With DFT (PBEsol), we obtain for the band of the bend of OH bonded to Si (mixed with the Si-O stretch of O bonded to Hf and Si; the higher in wavenumber of 2 such; one mode per cell) at the reacting site before the step O-Hf(C5H5)(OH)2* + H2O → O-Hf(OH)3* + CpH (earlier: HfCp(NMe2)3 binds at O-H and loses NMe2 as HNMe2, then H2O replaces the grafted group's NMe2 with OH, releasing HNMe2 (twice)) on hydroxylated α-cristobalite SiO₂(101) (single silanols, 4.9 OH/nm²) (computational cell 1.6 nm² in area) (remark: such values missed their lab check in r2SCAN+rVV10) a harmonic vibrational frequency of 1121 cm^-1.
Calculations on a neutral In atom on Ge's site in Cl-covered Ge(110) (1.36 nm² cell) with rev-vdW-DF2//r2SCAN+rVV10 (remark: r2SCAN+rVV10 missed its lab check; includes the strain of a crowded layer) yield an E_seg (layer 6 → top layer), negative if favorable of -0.45 eV, a subsurface segregation energy from layer 6 to layer 2, negative if favored of -0.13 eV, a segregation energy, 6th atomic layer → 3rd atomic layer (negative = favourable) of -0.07 eV, a segregation energy to the 4th atomic layer from the 6th (negative = energetically favored) of -0.06 eV and an E_seg, layer 6 → top layer, with loss of that site's Cl as ½ Cl₂ (negative for favourable segregation) of 0.73 eV.
Calculations on gaseous W(CO)5(thf) (name: pentacarbonyl(tetrahydrofuran)tungsten) with binary-encounter-Bethe (BEB) theory on Hartree-Fock orbitals with an ωB97M-V threshold (remark: not checked against measurements; its ionization threshold is unsure) yield a total electron ionization cross section at 50 eV of 26.2 Å², a total electron ionization cross section at 70 eV of 28.8 Å², a total electron ionization cross section at 100 eV of 28.9 Å², a total electron ionization cross section at 200 eV of 24.1 Å², a total electron ionization cross section at 500 eV of 14.8 Å² and a total electron ionization cross section at 1000 eV of 9.10 Å².
With HSE06 on r2SCAN geometries, we obtain for an O atom (bonded to 2 Ga and 1 Zn; 1.91 Å from the defect) at interstitial H (charge +1; as a hydroxyl; nearest metals Zn at 2.4 Å, Ga at 2.4 Å, Ga at 2.6 Å, Zn at 2.6 Å and Ga at 2.8 Å) in a-Ga-Zn-O (cation ratio Ga:Zn = 2:1) (remark: such values missed their lab check; a learned potential made the glass; includes a lasting rearrangement of the glass) a ¹⁷O quadrupolar coupling constant C_Q of 5.39 MHz.
Calculations on a Ga DB (Sb_2O back-bonded) near Al₂O₃/GaSb(001) with Ga termination (0.2 Å into the GaSb from interface 1, the upper cation-terminated (001) face of GaSb against Al2O3, total charge 0, reaction: Ga• + H2O → Ga-OH + H) with HISS (remark: one path at one site in one model; the released atom ends up bonded, not free; the reactants have a lower arrangement; not checked against measurements) yield a formation energy of the initial state from the neutral dangling bond and gas-phase H₂O of 0.22 eV.
With LAK on r2SCAN geometries, we obtain for an O atom (neighbours Ga at 1.85 Å (which has 4 O), Ga at 1.88 Å (4 O), Zn at 2.05 Å (5 O); 2.89 Å from the defect) at an O vacancy with one H 3.7 Å away (charge 0; as H on metal; the missing O was bonded to 1 In and 2 Ga; the metals nearest to the vacant site are In at 1.7 Å, Ga at 1.8 Å, In at 2.7 Å, Ga at 2.8 Å and Ga at 3.2 Å) in amorphous In-Ga-Zn-O (In:Ga:Zn = 1:2:1) (remark: a learned potential made the glass; it may ionize in a larger cell; this form is never the stable one in HSE06) a s-channel spin population in the atom's projector augmented-wave sphere of 0.011 electrons and a p component of the local spin magnetization in the PAW sphere of 0.062 electrons.
Calculations on the O-Al pair (O_{C}–Al_{Si}) in 4H-silicon carbide (4H polytype, charge 0, spin 1/2, on the hexagonal site of C and the quasi-cubic site of Si, about C1 symmetry, nucleus: Si with 4 C at 1.87 to 1.89 Å, 2.9 Å from the atom with the most spin, the highest in isotropic coupling's size of 3 such) with r2SCAN on HSE06 geometries (remark: the isotropic part lacks core polarization) yield a ²⁹Si a_iso of -42.1 MHz and a silicon-29 dipolar hyperfine coupling constant (A∥ − A_iso)/2 of -2.40 MHz.
With PBEsol on HSE06 geometries, we obtain for substitutional Ta on the Al site in wurtzite aluminum nitride [#186] (charge +1, spin 1/2, about Cs symmetry, nucleus: Al with 4 N at 1.87 to 1.91 Å, 3.03 Å from the atom with the most spin) a site spin magnetisation (Voronoi-cell integration) of 0.013 electrons.
Calculations on interstitial B atom in the vicinity of the a-HfO₂/a-InGaZn₄O₇ interface (1.3 Å into the amorphous InGaZn4O7 from interface 2, bonded to 4 O at charge +3, Fermi level at the VBM of amorphous InGaZn4O7, against α-rhombohedral B) with DFT (r2SCAN) (remark: one site in one model; includes a wider rearrangement of the stack; not converged with the cell's size; not checked against measurements) yield a defect formation energy E_f for q = +3 of -8.48 eV.
Calculations on AlN (wurtzite), Mg content 16.7% and Zr content 16.7% of cation sites ((0001) film, ε_xx = ε_yy = 0%, single SQS cell (Al₃₂Mg₈Zr₈N₄₈), lowest unconstrained switching pathway found, 48 f.u. switched) with r2SCAN+rVV10 yield a V‡ per cation site of 23.09 Å3, a (c/a)_TS of 1.563 and a calculated band gap (at the transition state) of 2.21 eV.
With RPBE on rescaled r2SCAN geometries, we obtain for the Rh-H pair (Rh on Cu's site and interstitial H) in Cu [Fm-3m] (108-site supercell, 3.18 Å apart, sharing 3 host neighbours, H beside 6 Cu) (remark: not checked against measurements) a binding energy (positive for attraction) of -0.031 eV.
Calculations on the H-decorated V_O near the interface between the (100) face of orthorhombic Hf₀.₅Zr₀.₅O₂ and amorphous SiO₂ (orthorhombic Hf₀.₅Zr₀.₅O₂ side, distance to interface 2 = 1.8 Å) with HISS (remark: one site in one model; the passivant doesn't stay bonded at the defect; its depth differs with its charge; not checked against measurements) yield a binding energy of H relative to a free H atom (positive if bound), charge state +2 before and after binding of 2.46 eV, a binding energy (positive if bound) relative to a free H atom (Fermi level at the VBM of orthorhombic Hf0.5Zr0.5O2) of 6.65 eV and a binding energy (positive if bound) relative to a free H atom (Fermi level at mid-gap of orthorhombic Hf0.5Zr0.5O2) of 3.43 eV.